DFT results

r2SCAN run on CaBi2S4 (R-3m), (0001) surface finished: surface energy = 0.03 J/m2
r2SCAN run on TlBa6Lu2Ta3O18 (P-3), (01-11) surface finished: surface energy = 1.18 J/m2
r²SCAN+rVV10 run on (310) orthorhombic germanium disulfide surface (Ibam, orthorhombic) finished: surface energy = 0.13 J/m2
r2SCAN run on (201) orthorhombic Mg2CdAs2 surface (Pmma, orthorhombic) finished: surface energy = 0.45 J/m2
r2SCAN run on Sr4Zn3Al3Si17 (R3c), (12-32) surface finished: surface energy = 0.87 J/m2
r2SCAN run on (211) tetragonal NbNi8 surface (I4/mmm, tetragonal) finished: surface energy = 2.55 J/m2
r2SCAN run on (100) orthorhombic lead pyroarsenate surface (Imma, orthorhombic) finished: surface energy = 0.51 J/m2
r²SCAN+rVV10 run on tetragonal (CO2)(SO2F2) (P42cm, tetragonal), (112) surface finished: surface energy = 0.13 J/m2
r2SCAN run on (111) cubic ScZrAgGa surface (F-43m, cubic) finished: surface energy = 1.48 J/m2
r²SCAN+rVV10 run on Pb2Ta2O7 (Ima2), (101) surface finished: surface energy = 1.07 J/m2
r2SCAN run on (11-26) rhombohedral Zr2Fe3Ni surface (R-3m, rhombohedral) finished: surface energy = 2.43 J/m2
r2SCAN run on (10-12) hexagonal Pr3Nd2Ge3 surface (P63/mcm, hexagonal) finished: surface energy = 0.90 J/m2